Calculated properties

Na7Ag5Sb4O16 (space group P2)
functional: HISS
remark: doubtful: it includes the strain energy of another functional's geometry
mixing enthalpy with respect to P4122 Ag3SbO4 and P4122 Na3SbO4: -12.16 meV/atom

Na9Ag3Sb4O16 (space group P2)
functional: PBEsol+D3(BJ)
remark: doubtful: it includes the strain energy of another functional's geometry
mixing enthalpy with respect to P4122 Ag3SbO4 and P4122 Na3SbO4: 5.574 meV/atom